compound  system  theory  remark  result
SiO₂ (amorphous, dried, strained and exposed Si, free OH: 1.4/nm²)  F atom (bonded to C; one of 3 alike) of intact adsorbed CF3COOH, coverage 0.69 per nm²  r²SCAN ΔSCF on r²SCAN+rVV10 geometries  its lab check passed, but had no case like this; one small patch, and a learned potential made the glass; the surface is metastable, as it has a lower form; at best metastable, as a reacted form is lower  F 1s XPS binding energy referred to the vacuum level of the surface before adsorption and calibrated to a single measured peak 695.32 eV
transformation of Ti(OH)₂(OOH)(NHTi(OH)₃) into TiF(OH)₂(OOH) and Ti(OH)₃(NH₂) by reaction with HF under aqueous conditions  undissociated molecules at 1 mol/L in pure water, no explicit solvent  ωB97M-V/SMD//B3LYP-D4  checked against only a few measurements; the continuum hydrates HF too weakly  free energy of reaction ΔGr (T = 25 °C) -96.7 kJ mol⁻¹; electronic energy change of the reaction -87.4 kJ mol⁻¹
amorphous In-Zn oxide (In:Zn = 1:3)  O atom (bonded to 4 Zn; 3.06 Å from the defect) at an O vacancy (charge +2; the missing O was bonded to 2 In and 1 Zn; nearest metals In at 2.3 Å, Zn at 2.3 Å, In at 2.7 Å, Zn at 2.8 Å and Zn at 2.9 Å)  HSE06 on r²SCAN geometries  such values missed their lab check; a learned potential made the glass  C_Q (e²qQ/h) of ¹⁷O 1.77 MHz
c-silicon  C substitutional adjacent to a Si vacancy (C_Si–Vac_Si), charge -1, spin 1/2, about Cs symmetry, nucleus: Si with 3 Si at 2.33 to 2.34 Å, with the most spin  DD-PBE0 on HSE06 geometries  the isotropic part lacks core polarization  isotropic HFCC of ²⁹Si -263 MHz; A_dip(²⁹Si) (A∥ = A_iso + 2A_dip) -52.4 MHz